Simulation summary

- Zr2ScC3 (I4/mmm): LDA enthalpy of formation -0.7 eV/atom
- L12 Pd3La (Pm-3m): PBEsol enthalpy of formation -0.8 eV/atom
- AlCuNi (I4mm): MACE-MPA-0 (machine-learned potential) enthalpy of formation -0.4 eV/atom
- AlGa3As2P2 (Cm): PBE (remark: doubtful: it includes the strain energy of another functional's geometry) enthalpy of formation -0.4 eV/atom
- Al4GaInN6 (Cm): PBEsol enthalpy of formation -1.0 eV/atom
- alpha-quartz germania: LDA (remark: doubtful: it includes the strain energy of another functional's geometry) enthalpy of formation -1.8 eV/atom [measured: formation enthalpy = -131.7 kcal/mol (quartz type)]
- GaAlIn2S6 (R3): PBE enthalpy of formation -0.6 eV/atom
- HgCd2Mg2Te2Se3 (P1): PET-OMat-S+D3(BJ) (machine-learned potential) enthalpy of formation -0.6 eV/atom
- SiGe5P6, sheet: PBEsol (remark: doubtful: it includes the strain energy of another functional's geometry) enthalpy of formation 0.0 eV/atom
- CuAl (Pmmn): r2SCAN (remark: doubtful: it includes the strain energy of another functional's geometry) enthalpy of formation -0.2 eV/atom [measured: CuAl (C2/m): formation enthalpy = -9.5 kcal/mol, or -0.206 eV/atom (298 K)]
- SnZrZn4SiGeN8 (P1): PET-MAD-S 1.6+D3(BJ) (machine-learned potential) enthalpy of formation -0.7 eV/atom
- ordered Zn0.125Cd0.875Te (P3m1): r2SCAN (remark: doubtful: it includes the strain energy of another functional's geometry) enthalpy of formation -0.6 eV/atom
- ordered CdS0.75Se0.25 (Cm): PET-OMAD-S (machine-learned potential) enthalpy of formation -0.6 eV/atom
- GaAlY2O6 (R-3): PW91 enthalpy of formation -3.0 eV/atom
- FeB-type lanthanum monosilicide (Pnma): PBE+D3(BJ) (remark: doubtful: it includes the strain energy of another functional's geometry) enthalpy of formation -0.8 eV/atom [measured: formation enthalpy = -130 kJ/mol, or -0.65 eV/atom (298 K)]
- boron arsenide (P63/mmc), atomically thin sheet, 1-layer: vdW-DF-cx enthalpy of formation 0.6 eV/atom